Computed values

[r2SCAN+rVV10] CsHoZnTe3 [No. 63]: CBM effective mass = 0.51 mₑ
[DFT-r2SCAN] Fr2Rb3AtO6 [C2/m]: CBM effective mass = 0.60 mₑ
[r2SCAN+rVV10] C7H8O2 [No. 14]: CBM effective mass = 16.00 mₑ
[r2SCAN+rVV10] C12H14O2S [No. 2]: CBM effective mass = 5.30 mₑ
[DFT-r2SCAN] orthorhombic RbClO4: CBM effective mass = 0.58 mₑ
[DFT-r2SCAN] Ca2MgS3 [No. 164]: CBM effective mass = 0.46 mₑ
[DFT-r2SCAN] CsK2IrH6 [No. 225]: CBM effective mass = 1.10 mₑ
[DFT-r2SCAN] Ag10Ge3S11 [No. 2]: CBM effective mass = 0.25 mₑ
[r2SCAN+rVV10] Fr2YCuCl6 [No. 225]: CBM effective mass = 3.00 mₑ
[DFT-r2SCAN] InGaSnO5 [P2/m]: CBM effective mass = 0.26 mₑ
[r2SCAN+rVV10] Cu2PuCl8 [No. 2]: CBM effective mass = 13.00 mₑ
[r2SCAN+U] Zn2VO(PO4)2 [No. 108]: CBM effective mass = 18.00 mₑ
[DFT-r2SCAN] MgPdPt2O6 [No. 65]: CBM effective mass = 2.50 mₑ
[DFT-r2SCAN] LiH2PO3 [No. 33]: CBM effective mass = 3.70 mₑ
[r2SCAN+rVV10] Cs2IF [P4/nmm]: CBM effective mass = 0.41 mₑ
[DFT-r2SCAN] CsPbVO4 [P21/m]: CBM effective mass = 4.40 mₑ
[r2SCAN+U] NaMnGeF5 [C2/c]: CBM effective mass = 2.10 mₑ
[r2SCAN+U+rVV10] Tl2InVBr6 [No. 2]: CBM effective mass = 3.60 mₑ
[r2SCAN+rVV10] Mg3Sb2 [No. 12]: CBM effective mass = 0.29 mₑ
[DFT-r2SCAN] Ag2AsS2 [No. 7]: CBM effective mass = 0.55 mₑ
[DFT-r2SCAN] Ca2MgNpN4 [I4/mmm]: CBM effective mass = 3.00 mₑ
[r2SCAN+U] Ba3Mn2PtO9 [No. 166]: CBM effective mass = 3.00 mₑ
[r2SCAN+U+rVV10] KLi2TiCl6 [P-1]: CBM effective mass = 8.70 mₑ
[DFT-r2SCAN] LaO2 [No. 2]: CBM effective mass = 9.40 mₑ